Calculated properties

We ran PBE on Cr3Si-type V3Ni (remark: doubtful: it includes the strain energy of another functional's geometry) and found that its energy of formation is -0.15 eV/atom.